[DFT (r2SCAN)] HgTe [F-43m], +1.2% biaxial strain in the (001) plane: volumetric mass density = 7.607 g/cm3, average distance from each atom to its closest neighbor = 2.855 angstrom, shortest Te nearest-neighbour distance = 2.855 angstrom, longest center-to-vertex distance in the Te coordination polyhedron = 2.855 angstrom, out-of-plane strain normal to (001) = -1.710 % [lab value: unstrained HgTe (F-43m): density = 8.081 g/cm³ (single crystal, 290 K)]
[DFT (r2SCAN)] aluminum gallium oxide (Al3GaO6) [Pc]: volumetric mass density = 4.781 g/cm3, average distance from each atom to its closest neighbor = 1.872 angstrom, lattice constant a = 4.845 angstrom, lattice parameter b = 4.978 angstrom, unit-cell edge length c = 8.585 angstrom, lattice angle β of the conventional cell = 124.2 °
[DFT (r2SCAN)] scandium titanium boride (ScTi2B6) [P6/mmm]: volumetric mass density = 4.221 g/cm3, average distance from each atom to its closest neighbor = 1.964 angstrom, lattice constant a = 5.303 angstrom, unit-cell edge length c = 3.321 angstrom, mean distance between the titanium site and the 12 closest atoms = 2.419 angstrom
[DFT (r2SCAN)] magnesium indium oxide [R3m]: volumetric mass density = 5.961 g/cm3, average distance from each atom to its closest neighbor = 2.078 angstrom, lattice constant a = 6.347 angstrom, unit-cell edge length c = 15.23 angstrom, average distance from the In site to its first coordination shell = 2.156 angstrom